DFT results

1. V-Mn-Ga compound VMnGa (space group I4mm), uniaxial [001] strain of +1.5%, laterally clamped: LAK density of states within about 0.2 eV of the Fermi level 0.927 states/eV per atom, mean Fermi velocity 2.539 10⁵ m/s, energy relative to the unstrained cell 2.146 meV/atom, uniaxial stress, positive in tension 3.739 GPa
2. iron cobalt germanide Fe$_3$Co$_4$Ge (space group P4/mmm): HLE17 density of states within about 0.2 eV of the Fermi level 0.489 states/eV per atom, spin polarisation near the Fermi level -44.66 %, largest spin moment on one atom 3.000 μB
3. V-Cr compound V$_3$Cr (space group Fm$\bar{3}$m): r²SCAN-L density of states within about 0.2 eV of the Fermi level 1.494 states/eV per atom, mean Fermi velocity 3.762 10⁵ m/s
4. Sc-Pt-Cd compound ScPt$_2$Cd (space group I$\bar{4}$m2), keeping the ScPt$_2$In lattice: r²SCAN+D3(BJ)-ATM+SOC density of states within about 0.2 eV of the Fermi level 0.368 states/eV per atom, mean Fermi velocity 5.511 10⁵ m/s
5. hafnium cobalt nitride Hf$_2$CoN (space group Cmcm), -2.4% [010] uniaxial strain: HSEsol density of states within about 0.2 eV of the Fermi level 0.326 states/eV per atom, energy relative to the unstrained cell 7.060 meV/atom, uniaxial stress, positive in tension -7.186 GPa
6. Pt-Au-Cu compound Pt$_4$AuCu (space group P4/mmm): rev-vdW-DF2 density of states within about 0.2 eV of the Fermi level 1.241 states/eV per atom
7. Ti-Cd compound TiCd$_2$ (space group P4/nmm): LDA (VWN) (remark: doubtful) density of states within about 0.2 eV of the Fermi level 0.648 states/eV per atom
8. Lu$_2$AsBi (space group R$\bar{3}$m): r²SCAN+SOC density of states within about 0.2 eV of the Fermi level 0.155 states/eV per atom, mean Fermi velocity 7.003 10⁵ m/s
9. 1T-TiTe$_2$, under +4.5% shear between [1$\bar{1}$00] and [0001]: r²SCAN+rVV10+SOC density of states within about 0.2 eV of the Fermi level 0.443 states/eV per atom, mean Fermi velocity 3.828 10⁵ m/s, energy relative to the unstrained cell 2.432 meV/atom, shear stress 0.595 GPa
10. Nb4SiCN2 (space group Pmm2): DFT (PBEsol) (remark: doubtful: the average over energy may be far from the value at the Fermi level itself, and can even change the other way) density of states within about 0.2 eV of the Fermi level 0.443 states/eV per atom
11. Pt3Cd2Cu (space group P-3m1): HSE06 hybrid DFT density of states within about 0.2 eV of the Fermi level 0.419 states/eV per atom
12. Cu2Si (space group P-62m): r2SCAN meta-GGA density of states within about 0.2 eV of the Fermi level 0.224 states/eV per atom
13. Pd-Ni-Sn compound PdNiSn (space group P4$_2$/mmc), keeping the CuNiSn lattice: AM05 density of states within about 0.2 eV of the Fermi level 0.530 states/eV per atom, largest spin moment on one atom 0.000 μB
14. L12 Al$_3$Zr, pressurized to 3 GPa: DFT-LDA density of states within about 0.2 eV of the Fermi level 0.441 states/eV per atom, mean Fermi velocity 7.292 10⁵ m/s
15. lanthanum scandium selenide LaScSe$_2$ (space group P4/mmm): r²SCAN+rVV10 density of states within about 0.2 eV of the Fermi level 0.709 states/eV per atom, mean Fermi velocity 5.400 10⁵ m/s
16. Ti$_4$BN$_3$ (space group Pm$\bar{3}$m): LAK density of states within about 0.2 eV of the Fermi level 0.341 states/eV per atom
17. W-Mn-Fe-Al compound WMnFeAl (space group F$\bar{4}$3m), (001) in-plane biaxial strain of +2%: optB88-vdW density of states within about 0.2 eV of the Fermi level 0.230 states/eV per atom, mean Fermi velocity 2.094 10⁵ m/s, energy relative to the unstrained cell 14.15 meV/atom, mean in-plane stress, positive in tension 8.848 GPa
18. Nb-Ru compound Nb$_3$Ru (space group P4/mmm): HSE03 density of states within about 0.2 eV of the Fermi level 0.476 states/eV per atom, mean Fermi velocity 5.567 10⁵ m/s
19. CdSn$_4$S$_3$Se$_2$ (space group I4mm): vdW-DF-cx density of states within about 0.2 eV of the Fermi level 0.047 states/eV per atom
20. Ta-Nb-W-Mo compound TaNb$_2$W$_2$Mo (space group Amm2): DFT-LDA density of states within about 0.2 eV of the Fermi level 0.644 states/eV per atom
21. Mg-La-Y compound MgLa$_2$Y (space group I$\bar{4}$m2): HISS (remark: doubtful: the average over energy may be far from the value at the Fermi level itself, and can even change the other way) density of states within about 0.2 eV of the Fermi level 1.266 states/eV per atom
22. BaIn4Ge2Si (space group P4/mmm): PBEsol+D3(BJ) density of states within about 0.2 eV of the Fermi level 0.443 states/eV per atom
23. Pt-Ru-Cu-Al compound PtRuCuAl (space group P4$_2$/mmc): HSE06 hybrid DFT density of states within about 0.2 eV of the Fermi level 0.225 states/eV per atom, spin polarisation near the Fermi level -46.51 %, largest spin moment on one atom 1.133 μB
24. Hf-Rh-Ni compound HfRh$_2$Ni (space group P4/mmm): SCAN density of states within about 0.2 eV of the Fermi level 0.893 states/eV per atom, mean Fermi velocity 3.438 10⁵ m/s